When an O atom (bonded to 2 In, 1 Ga and 1 Zn; 2.67 Å from the defect) at an O vacancy holding one H (charge -1; as H on metal; the missing O was bonded to 3 In; nearest metals In at 2.1 Å, In at 2.1 Å, In at 2.2 Å, Ga at 3.3 Å and In at 3.3 Å) in amorphous 2:1:2 indium-gallium-zinc oxide is calculated with r2SCAN meta-GGA (remark: not checked against measurements; a learned potential made the glass; metals trap two of the electrons, and in HSE06 such forms are almost never as stable as charge +1; without the cell's charged background, about 0.2 eV higher per unit of positive charge; with the core hole its sign may differ), the initial-state O 1s binding energy relative to the average for oxygen in the defect-free film is -0.20 eV and the initial-state contribution to the O 1s binding energy shift, referenced to the same atom with no defect present is -0.57 eV.

We ran r2SCAN+rVV10 with HSE06 band edges on the point defect Si_Sb in orthorhombic Sb2Se3 (Pnma) (Wyckoff position 4c, coordinated by 5 Se at an average distance of 2.84 Å) (remark: a lower state may be missing; this method missed its lab check on levels) and found that its ZPL (h⁺ capture at q = -1) is 0.83 eV, its relaxation energy E_rel (hole capture, initial charge -1) is 0.45 eV, its mean phonon energy ħω for hole capture at q = -1 is 21 meV, its HR factor S, lower limit (h⁺ capture, charge state -1) is 21.6, its ΔE_b (classical, nonradiative hole capture, q = -1) is 0.08 eV and its emission bandwidth at 300 K for hole capture by a center of charge -1 is 0.37 eV.

When CH3C-covered Mo/Si-terminated tetragonal MoSi2(110) (A = 1.25 nm²) is calculated with RPBE//rev-vdW-DF2 (remark: not checked against measurements), the adsorbate formation energy averaged over the layer, 0.8 nm⁻², with chemical potentials set by CH4(g) and H2(g) is 1.59 eV, the adsorbate formation energy averaged over the layer, 3.2 nm⁻², with chemical potentials set by CH4(g) and H2(g) is 1.86 eV, the adsorbate formation energy averaged over the layer, 5.6 nm⁻², with chemical potentials set by CH4(g) and H2(g) is 2.14 eV, the adsorbate formation energy averaged over the layer, 6.4 nm⁻², with chemical potentials set by CH4(g) and H2(g) is 2.30 eV and the adsorbate formation energy averaged over the layer, 7.2 nm⁻², with chemical potentials set by CH4(g) and H2(g) is 2.51 eV.

We ran rev-vdW-DF2//r2SCAN+rVV10 on SiMe3(OEt) adsorbed on Si(100)-(2×1), with one OH and one H on each dimer, and every OH on the same side of the row (molecularly adsorbed at 0.85 per nm²) (remark: not checked against measurements) and found that its adsorbate binding energy E_b (more negative = stronger binding) is -0.71 eV.

When the gas-phase dissociation GeMe3Et → GeMe2Et + CH3 is calculated with r2SCAN-D4//ωB97X-D3(BJ) (remark: not checked against measurements), the bond dissociation energy at 0 K is 3.16 eV.

When the bromine–ruthenium neutral-atom pair in isolation (pair energy minus the sum of the isolated-atom energies, lowest state found) is calculated with scalar-relativistic MP2 (remark: not checked against measurements), the interatomic potential at 1.6 Å is 8.174 eV, the interatomic potential at 1.8 Å is 0.663 eV, the interatomic potential at 2 Å is -2.240 eV and the interatomic potential at 2.2 Å is -3.170 eV.

We ran transition-state theory on optB88-vdW//r2SCAN+rVV10 on the reaction [C6H6N]* + MoCl5 → Cl* + [C6H6N]MoCl4 at a full inhibitor layer of aniline (bound by aniline + OH* → C6H6N* + H2O; 3.6 per nm²), less one molecule per cell, on wurtzite-structure (B4) CoO(0001) with 5.7 bridging OH per nm², standing in for the native oxide of cobalt (at a gas pressure of 10 Pa, in a 1.40 nm² simulation cell) (remark: not checked against measurements; from a constrained structure, not a true saddle; its electronic state is in doubt; other bonds change too; the reference layer relaxed to a lower form; this method nearly closes the oxide's gap; with estimated vibrations) and found that its log10(net TOF / s⁻¹) at 400 °C, without competing reactions is 4.0 and its log10(net TOF / s⁻¹) at 550 °C, without competing reactions is 4.0.

When the band of the bend of CH bonded to two C and Ru (mixed with the C-C stretch of CH bonded to two C and Ru; the 4th highest in wavenumber of 5 such; 2 modes per cell) at the reacting site after the step O-H* + Ru(EtCp)(dmpd) → O-Ru(EtCp)* + Hdmpd (dmpd = 2,4-dimethylpentadienyl) on low-cristobalite SiO2(101) (single-silanol coverage: 4.9 nm⁻²) (simulation cell of 1.6 nm²) is calculated with rev-vdW-DF2 (remark: such values missed their lab check in r2SCAN+rVV10; the product may have lower forms), the intensity-weighted mean harmonic frequency is 999 1/cm.

When an H atom (of a hydroxyl; nearest O at 0.966 and 2.44 Å; its O has Ga at 1.89 Å (which has 4 O), Zn at 1.97 Å (4 O)) at an O vacancy holding two H (charge +2; as one H on metal and a hydroxyl; the missing O was bonded to 2 Ga and 1 Zn; nearest metals Ga at 1.7 Å, Ga at 1.9 Å, In at 4.0 Å, Ga at 4.0 Å and Zn at 4.2 Å) in amorphous InGaZnO4 of low density (5.24 g/cm³) is calculated with r2SCAN meta-GGA (remark: such values missed their lab check, which had only other elements; a learned potential made the glass), the C_Q(²H) is 0.295 MHz and the EFG asymmetry parameter η is 0.08.

We ran PBEsol ΔSCF on r2SCAN+rVV10 geometries on a surface Ti atom (bonded to 6 O; 1.5 Å below the adsorbate-free surface's top heavy atom) beside the adsorbed product of the step O-H* + MoO2Cl2 → O-MoO2Cl* + HCl on hydroxylated anatase TiO2(001), with 4.7 terminal OH per nm² (coverage 0.78 per nm²) (remark: its lab check passed, but had no case like this; the real surface's full reconstruction is left out; its calibration, in a metal, may not carry over; the product may have lower forms; less sure for a transition metal in a compound) and found that its Ti 2p3/2 core-level binding energy (CLBE, from the surface's pre-adsorption vacuum level, aligned to one measured peak) is 462.99 eV.

When a 4-layer stack of GaSe in AbbA BccB AbbA BccB stacking (anion positions in capital letters, lowest atomic plane first) is calculated with rev-vdW-DF2 (remark: not checked against measurements), the in-plane lattice parameter a constrained to the monolayer value is 3.783 angstrom, the layer-layer binding energy per vdW interface is 15.64 meV/Å^2, the dipole potential step (upper vacuum relative to lower vacuum) is -24.2 mV and the 2D polarization P_z (+z upward, normal to the layers) is -0.214 pC/m.

We ran B3LYP-D4/C-PCM on the first transition state in the aqueous oxidation of the Si-Si bond of Si(SiH3)2(OH)-SiH3 (a cluster model of silicon) by H2O2 with F⁻ (3 further explicit waters, etchant at 1 mol/L, its parts already together, multistep oxidation; at this point: Si-O forms and H transfer) and found that its Si–Si distance to the leaving group is 2.344 angstrom and its magnitude of the imaginary vibrational frequency is 293 1/cm.